DFT results

MgIn2Se4 (I-4) by DFT (PBEsol) => calculated largest gap near E<sub>F</sub> 1.278 eV, calculated E<sub>LUMO</sub> − E<sub>HOMO</sub> 1.278 eV
ordered In<sub>0.75</sub>Ga<sub>0.25</sub>P<sub>0.375</sub>As<sub>0.625</sub> (P1), neutral missing gallium atom (next to 1 As and 3 P), periodic cell with 32 atoms by HSE06 hybrid DFT => calculated largest gap near E<sub>F</sub> 0.708 eV, calculated E<sub>LUMO</sub> − E<sub>HOMO</sub> 0.000 eV
NaPS3 (P21/m) by HSE06 hybrid DFT => calculated largest gap near E<sub>F</sub> 3.222 eV, calculated E<sub>LUMO</sub> − E<sub>HOMO</sub> 3.222 eV
ordered Ge<sub>0.125</sub>Si<sub>0.875</sub> (Pmn2<sub>1</sub>) by B1WC => calculated largest gap near E<sub>F</sub> 1.236 eV, calculated E<sub>LUMO</sub> − E<sub>HOMO</sub> 1.236 eV